Within GGA-PBE, Tl2PbSnICl5 (Pmmm) is found to have a volume per atom of 38.5 Å3/atom.